| formula | space group | theory | calculated band gap [eV] |
|---|---|---|---|
| Hf₄TeSe₆S | P3m1, trigonal | rev-vdW-DF2 | 0.34 |
| GaInSe₂ | Cm, monoclinic | PBE+D3(BJ) | 0.49 |